Simulation summary

formula	space group	method	compression modulus [GPa]
SnAu₂SrSe₄	C222₁	r²SCAN	30